First-principles data

1. LiLu₂TaO₆ [P2₁/c]: PBEsol formation energy -3.2 eV/atom
2. Ni2AuCu3 [P4/mmm]: MACE-MPA-0 (machine-learned potential) (remark: without LO-TO splitting) highest zone-center phonon frequency 230 cm-1
3. CoPt₂Si₆ [P3̄m1]: TM formation energy -0.5 eV/atom
4. Li₂Nb₂Se₃S [P3m1]: LDA mean electron effective mass 0.49 m_e